DFT results

Within vdW-DF3-opt1, Zr substituting for Hf in Hf2TaPt9 (space group P4/mmm) (1 in 4) is found to have a density of states within about 0.4 eV of the Fermi level of 0.666 states/eV per atom.
Within vdW-DF-cx, Bi replacing Sn in La1 Pt3 Sn1 (space group P2, monoclinic) (substituted fraction x = 1/6) is found to have a density of states within about 0.4 eV of the Fermi level of 0.419 states/eV per atom.
In replacing Sn in Rh2 Sn1 Y1 (space group I4/mmm, tetragonal) (substituted fraction x = 1/8) was studied in HSE06 hybrid DFT, where its density of states within about 0.4 eV of the Fermi level equals 0.263 states/eV per atom.
Within r2SCAN meta-GGA, Cu1 La2 Si2 Zn1 (space group P-6m2, hexagonal) is found to have a density of states within about 0.4 eV of the Fermi level of 0.608 states/eV per atom.
Al2 Cu1 Ir1 (space group Fm-3m, cubic) was studied in r2SCAN meta-GGA, where its density of states within about 0.4 eV of the Fermi level equals 0.360 states/eV per atom.
Within WC, neutral vanadium on the Co site in Co2 Ga3 V1 (space group P4/mmm, tetragonal) (supercell of 24 atoms) (remark: doubtful: the run may have ended in a false, metastable or unconverged electronic or spin state) is found to have a density of states within about 0.4 eV of the Fermi level of 0.817 states/eV per atom, a net spin moment of the cell of 0.000 μB and a largest spin moment on one atom of 0.000 μB.
A neutral Pd monovacancy (next to 8 Pd and 4 Pt) in Pd3 Pt2 (space group I4/mmm, tetragonal) (supercell of 25 atoms) was studied in HISS, where its density of states within about 0.4 eV of the Fermi level equals 0.997 states/eV per atom.
Mo2 Si8 V1 W1 (space group Cmm2, orthorhombic) was studied in r2SCAN+rVV10+SOC, where its density of states within about 0.4 eV of the Fermi level equals 0.250 states/eV per atom.
Within optB88-vdW, neutral H at an interstitial site in In5 Rh1 Sc1 (space group P4/mmm, tetragonal) (supercell of 28 atoms) is found to have a density of states within about 0.4 eV of the Fermi level of 0.364 states/eV per atom.
Fe replacing Ru in Cu1 O4 Ru1 (space group Pnc2, orthorhombic) (substituted fraction x = 1/4) was studied in r2SCAN meta-GGA (remark: doubtful: the cells may be in different spin or electronic states, so their differences needn't come from the stated change), where its density of states within about 0.4 eV of the Fermi level equals 0.380 states/eV per atom, its spin polarisation near the Fermi level equals 1.81 % and its net spin moment of the cell equals 0.786 μB.
Within r2SCAN+SOC, P replacing Si (site 1 of 2) in C4 Mo1 Nb1 Si2 (space group P3m1, trigonal) (substituted fraction x = 1/8) is found to have a density of states within about 0.4 eV of the Fermi level of 0.429 states/eV per atom.
Within rVV10, neutral As on the Bi site in As1 Bi1 Sr1 (space group Cmcm, orthorhombic) (supercell of 30 atoms) (remark: doubtful: the cells may differ in a second way, such as a distortion that only some of them made, so their differences needn't come from the stated change) is found to have a density of states within about 0.4 eV of the Fermi level of 0.372 states/eV per atom.
Mo replacing Mn in Au7 Mn1 (space group C2/m, monoclinic) (substituted fraction x = 1/4) was studied in HSE06 hybrid DFT, where its density of states within about 0.4 eV of the Fermi level equals 0.253 states/eV per atom, its spin polarisation near the Fermi level equals 5.00 %, its net spin moment of the cell equals 16.86 μB and its largest spin moment on one atom equals 4.548 μB.
Within HSE06 hybrid DFT, B replacing Ge in copper germanium telluride (space group Cm, monoclinic) (substituted fraction x = 1/5) is found to have a density of states within about 0.4 eV of the Fermi level of 0.167 states/eV per atom.
Within r2SCAN meta-GGA, W replacing Ta (site 2 of 2) in Nb3 P4 Ta1 (space group Cm, monoclinic) (substituted fraction x = 1/4) is found to have a density of states within about 0.4 eV of the Fermi level of 0.259 states/eV per atom.
Within DFT (PBEsol), a neutral Zr vacancy (site 1 of 4) in Zr7CrN8 (space group R-3m) (48-atom cell) is found to have a density of states within about 0.4 eV of the Fermi level of 0.287 states/eV per atom, a spin polarisation near the Fermi level of -11.47 %, a net spin moment of the cell of 5.715 μB and a largest spin moment on one atom of 1.871 μB.
Within r2SCAN+SOC, a neutral Te monovacancy (site 1 of 6) in Hf1 Te6 Ti1 Zr1 (space group P3m1, trigonal) (supercell of 36 atoms) is found to have a density of states within about 0.4 eV of the Fermi level of 0.438 states/eV per atom.
Within HLE17, Ca2 Ga1 P3 Pt7 (space group I-4m2, tetragonal) is found to have a density of states within about 0.4 eV of the Fermi level of 0.357 states/eV per atom.
Within DFT (PBEsol), N replacing C (site 6 of 6) in C3 Ge1 Si3 Sn1 (space group P1, triclinic) (substituted fraction x = 1/12) is found to have a density of states within about 0.4 eV of the Fermi level of 0.181 states/eV per atom.
Within HISS, O replacing N (site 2 of 6) in N6 Nb1 Ti1 Zr4 (space group P3m1, trigonal) (substituted fraction x = 1/24) (remark: doubtful: the cells may differ in a second way, such as a distortion that only some of them made, so their differences needn't come from the stated change) is found to have a density of states within about 0.4 eV of the Fermi level of 0.288 states/eV per atom.
A neutral Y monovacancy in Ca2 Cu2 Y1 (space group P4/mbm, tetragonal) (supercell of 30 atoms) was studied in HSE06 hybrid DFT, where its density of states within about 0.4 eV of the Fermi level equals 0.586 states/eV per atom.
Pt substituting for Ti (8-fold site) in Ti5Ge3 (space group P63/mcm) (1 in 20) was studied in TM, where its density of states within about 0.4 eV of the Fermi level equals 0.774 states/eV per atom.
Within r2SCAN meta-GGA, In2 Ni3 Pd1 Zr2 (space group P-4m2, tetragonal) is found to have a density of states within about 0.4 eV of the Fermi level of 0.674 states/eV per atom.
Cd replacing Al (12-fold site) in Al5 Rh1 Y1 (space group P4/mmm, tetragonal) (x_Cd = 2.5%) was studied in DFT (PBEsol) (remark: doubtful: the k-mesh, or the interpolation on it, may be too coarse), where its density of states within about 0.4 eV of the Fermi level equals 0.263 states/eV per atom.
Within HSE06 hybrid DFT, a neutral Au vacancy (site 3 of 3) in PdAu5In2 (space group Pbam) (32-atom cell) is found to have a density of states within about 0.4 eV of the Fermi level of 0.281 states/eV per atom.
Within rev-vdW-DF2, Al2 Ti1 (space group I41/amd, tetragonal) is found to have a density of states within about 0.4 eV of the Fermi level of 0.449 states/eV per atom.
Within HSE06 hybrid DFT, Ge1 Sb4 Zn3 (space group I-42m, tetragonal) is found to have a density of states within about 0.4 eV of the Fermi level of 0.416 states/eV per atom.
Au3 Ba4 Zn1 (space group Pmm2, orthorhombic) was studied in TM, where its density of states within about 0.4 eV of the Fermi level equals 0.771 states/eV per atom.
A neutral Nb monovacancy in Ga2 Mg1 Nb1 (space group P4/mmm, tetragonal) (supercell of 32 atoms) was studied in HISS, where its density of states within about 0.4 eV of the Fermi level equals 0.255 states/eV per atom.
Within r2SCAN meta-GGA, the (11-20) surface of Sc2SeS (space group P63/mmc) (9.2 Å film) is found to have a density of states within about 0.4 eV of the Fermi level of 0.570 states/eV per atom.
Ni3Cu3Al2 (space group P3m1) was studied in MS-PBEl, where its density of states within about 0.4 eV of the Fermi level equals 0.585 states/eV per atom, its spin polarisation near the Fermi level equals -35.69 % and its largest spin moment on one atom equals 0.852 μB.
Al3 La1 Pt4 (space group R-3m, rhombohedral) was studied in r2SCAN meta-GGA, where its density of states within about 0.4 eV of the Fermi level equals 0.274 states/eV per atom.